DFT results

Rb2ClBr (P4/mmm) / GW (G0W0 from PBE) / calculated minimum direct energy gap: 6.553 eV
GeSi3O8 (C2), -1.6% biaxial strain in the (100) plane / DFT (LDA) / calculated minimum direct energy gap: 4.666 eV
RbAsF$_{6}$ (R$\bar{3}$) / HSE06@PBE / calculated minimum direct energy gap: 8.179 eV
BaNCTeCl (P2$_{1}$/m), +2.4% equibiaxial strain in (100) / HSE06@PBE / calculated minimum direct energy gap: 3.744 eV
AuBr (P4$_{2}$/ncm), ε_[100] = -2%, uniaxial / HSE06@PBE / calculated minimum direct energy gap: 2.383 eV
InGa$_{2}$P$_{3}$ (I$\bar{4}$m2), +2.25% biaxial strain in (110), no Poisson relaxation / HSE06@PBE / calculated minimum direct energy gap: 1.666 eV
GeSb2Se4 (R3m) / DFT (r2SCAN) / calculated minimum direct energy gap: 0.286 eV
CdZn$_{3}$S$_{3}$Se (R3m), under uniaxial strain of -1.5% in the [0001] direction, other dimensions fixed / WC / calculated minimum direct energy gap: 1.357 eV
WMoS$_{3}$Se (P3m1), +3% biaxial strain in (0001), no Poisson relaxation / GFN1-xTB (tight binding) / calculated minimum direct energy gap: 1.256 eV
Rb$_{2}$TaNbO$_{6}$ (P4/mmm), +3.6% [110]/[001] shear strain / HSE06@PBE / calculated minimum direct energy gap: 3.651 eV
CaZn$_{3}$O$_{4}$ (Amm2) / DFT (LDA) / calculated minimum direct energy gap: 1.161 eV
cuprite (Cu$_{2}$O), +1% equibiaxial strain in (111) / DFT (r2SCAN) / calculated minimum direct energy gap: 0.684 eV [experiment: unstrained Cu2O (cuprite, Pn-3m): band gap 2.1 eV]
Mg$_{2}$SnSiO$_{6}$ (Cc), same cell size and shape as Mg$_{2}$GeSiO$_{6}$ / HSE06@PBE / calculated minimum direct energy gap: 4.259 eV
Ta$_{3}$NbO$_{10}$ (Pm) / DFT-PBEsol / calculated minimum direct energy gap: 2.689 eV
Pb$_{2}$HfTiO$_{6}$ (P4mm) / PBE0 / calculated minimum direct energy gap: 3.947 eV
Ge$_{2}$Y$_{2}$Te$_{5}$ (P$\bar{3}$m1), +3% equibiaxial strain in (0001) / rev-vdW-DF2 / calculated minimum direct energy gap: 0.631 eV
tausonite (SrTiO$_{3}$) / GW (G0W0 from PBE) / calculated minimum direct energy gap: 3.834 eV [experiment: smallest direct gap 3.75 eV (cubic perovskite)]
GeBi3InSe7 (P3m1) / hybrid DFT (HSE06) / calculated minimum direct energy gap: 1.003 eV
SrAl2SnO6 (R32) / DFT-PBEsol / calculated minimum direct energy gap: 0.743 eV
TiSn2HfO8 (P-1) / BLYP / calculated minimum direct energy gap: 2.140 eV
Hf$_{3}$ZrO$_{8}$ (Amm2), ε_[001] = -1%, uniaxial / DFT-PBEsol / calculated minimum direct energy gap: 4.394 eV
In$_{3}$GaSe$_{3}$S, atomically thin sheet, in-plane strain: -1.5%, biaxial / HSE06@PBE / calculated minimum direct energy gap: 2.686 eV
K$_{3}$Cl$_{2}$Br (I4/mmm), under uniaxial strain of +3% in the [110] direction, other dimensions fixed / HSE06@PBE / calculated minimum direct energy gap: 5.878 eV
cubic AlP, -1% equibiaxial strain in (110) / GW (G0W0 from PBE) / calculated minimum direct energy gap: 4.152 eV [experiment: unstrained AlP (F-43m): smallest direct gap 3.6 eV (298 K, at zone centre)]